Computed values

crystal  symmetry  case  method  remark  result
PtSn3S7Te  R3m  -  r2SCANh+SOC  -  calculated maximum gap around the Fermi energy 1.002 eV; calculated highest occupied to lowest unoccupied eigenvalue gap 1.002 eV
AuK2I2Br3  P1  -  PBE0  -  calculated band gap 1.93 eV
Al3Ga5As6Sb2  Pm  neutral Ga_{Sb} center (next to 1 Al and 3 Ga), supercell of 32 atoms  rVV10  -  calculated highest occupied to lowest unoccupied eigenvalue gap 0.000 eV
MoTa4Si3C8  P3m1  B_{C} center (site 4 of 8), 1 out of 24  r2SCAN+D3(BJ)  -  substitution energy 0.32 eV
HgCu2GeSSe3(010) surface  Cm  12.1 Å slab  hybrid DFT (HSE06)  -  calculated band gap 1.25 eV
NiTiSc  P-62m  Nb_{Sc} center, 1 out of 9  SevenNet-0 (machine-learned potential)  -  substitution energy 0.48 eV
Cu2CaSrP2  P-3m1  neutral Ca_{Cu} center, 24-site supercell, all Δμ = 0 relative to the elemental phases  AM05  doubtful: it includes the strain energy of another functional's geometry  formation energy E_f 1.49 eV
SnGe2Si5  Amm2  Pb_{Sn} center, 1 out of 4  DFT (r2SCAN)  -  lattice parameter a 3.978 Å; lattice parameter b 8.008 Å; unit-cell parameter c 11.30 Å; average distance from the dopant site to its 4 nearest neighbors 2.596 Å; per-atom volume change ΔV/V0 0.497 %
TlCoCl3  P63/mmc  (10-10) surface, 5.9 Å film  DFT (r2SCAN)  -  largest atomic spin magnetic moment 2.624 Bohr magnetons
BaCaPt2Ga2  P-3m1  -  hybrid DFT (HSE06)  -  electronic density of states near the Fermi level (within about 0.4 eV) 0.492 states/eV per atom
BiSc2Te  C2/m  -  hybrid DFT (HSE06)  -  calculated band gap 0.00 eV
B8 aluminum monophosphide  -  Bi incorporated on the Al sublattice, 1 of 24 replaced  hybrid DFT (HSE06)  -  electronic density of states near the Fermi level (within about 0.4 eV) 0.108 states/eV per atom